First-principles data

At the RPBE//rev-vdW-DF2 level, the reaction MoHCp(CO)3* → MoHCp(CO)2* + CO* on Mo(110) precovered with 1.7 (Cp) per nm² (in-plane cell area 1.75 nm²) (remark: an earlier saddle may be higher; the clean surface's value is doubtful) shows a ΔΔE_TS (covered − clean, each vs. gas phase) of 0.23 eV.